DFT results

r²SCAN+rVV10 gives strontium hafnium nitride (SrHf₄N₆) (Cmcm) a magnetic moment per atom of 0.0 Bohr magnetons per atom.